silicon (Si), (Al_Si + S_Si) complex, spin state with total moment 0 μB for defect charge +1 and 1 μB for defect charge 0 / DD-r2SCAN (remark: such values missed their lab check) / relaxation energy (charge +1, from the geometry of charge 0) 0.29 eV / Huang Rhys factor (charge +1, from the geometry of charge 0) 10 / effective phonon energy (charge +1, along the +1/0 configuration coordinate) 28 meV / relaxation energy (charge 0, from the geometry of charge +1) 0.08 eV / Huang Rhys factor (charge 0, from the geometry of charge +1) 4.5 / effective phonon energy (charge 0, along the +1/0 configuration coordinate) 18 meV
beta-Ga2O3 (C2/m), K on Ga's site, on the Ga site with 6 O neighbours at a mean 2.00 Å, net spin 1 μB at charge -1 and 0 μB at charge -2 / DD-r2SCAN (remark: one charge is never the lowest (negative U); such values missed their lab check) / relaxation energy (charge -1, from the geometry of charge -2) 1.24 eV / Huang Rhys factor (charge -1, from the geometry of charge -2) 32 / effective phonon energy (charge -1, along the -1/-2 configuration coordinate) 33 meV / relaxation energy (charge -2, from the geometry of charge -1) 1.37 eV / Huang Rhys factor (charge -2, from the geometry of charge -1) 30 / effective phonon energy (charge -2, along the -1/-2 configuration coordinate) 40 meV